Simulation summary

The F_O–La_Zr pair in monoclinic ZrO2 (space group P21/c, No. 14) (charge +1, spin 1/2, on the O site with 3 Zr at a mean 2.09 Å, about C1 symmetry, nucleus: Zr with 7 O at 2.03 to 2.32 Å, 3.95 Å from the atom with the most spin) was studied in PBEsol on HSE06 geometries (remark: a lower, rearranged state exists; the isotropic part is numerically unsure by about 3 MHz; the isotropic part lacks core polarization), where its isotropic ⁹¹Zr hyperfine coupling a equals -2.71 MHz.
The W_Hf–O_i pair in HfZrO4 (space group Pc, No. 7) (polar orthorhombic phase, Hf and Zr in alternate (001) planes, charge +1, spin 1/2, about C1 symmetry, nucleus: Zr with 8 O at 2.13 to 2.46 Å, 4.4 Å from the atom with the most spin) was studied in DD-PBE0 on HSE06 geometries (remark: hardly checked against measurements for such a metal; this charge is never the stable one; the isotropic part is numerically unsure by about 3 MHz; the isotropic part lacks core polarization), where its isotropic ⁹¹Zr hyperfine coupling a equals 1.53 MHz.